Computed values

At the GGA-PBEsol level, Mg_Ge (site 1 of 2) in Fe2P-type Pt2Ge (space group P-62m) (16.7% Mg-doped) (remark: doubtful) shows a unit-cell parameter a of 6.733 angstrom and a unit-cell parameter c of 3.506 angstrom.
According to GGA-PBEsol, P_O (next to 1 Hf and 2 Ti) in HfTi2GeO8 (space group Immm) (site fraction 1/32) has a calculated HOMO-LUMO gap of 0.542 eV.
At the rVV10 level, Ge_Co in alpha-cobalt (space group P63/mmc) (6.25% Ge-doped) shows a density of states N(E) averaged over approximately EF ± 0.4 eV of 1.054 states/eV per atom, a spin polarisation near the Fermi level of -40.71 %, a total spin magnetic moment of the cell of 21.61 μB and a maximum site-projected spin moment of 1.544 μB.
According to GGA-PBEsol, CsRbCa2As2 (cesium rubidium calcium arsenide) (space group P4mm) has an average electron effective mass of 0.22 m_e.